Q: What does BEEF-vdW on rescaled rev-vdW-DF2 geometries give for subsurface interstitial P under the Ni-terminated δ-Ni2Si(100) surface (axes b < a < c, 1.9 P atoms/nm², most stable site up to 2.15 Å deep) (remark: the same calculation in rev-vdW-DF2 missed its lab check on pure metals; a host atom moved far off its site)?
A: The energy relative to P on the surface is 1.05 eV.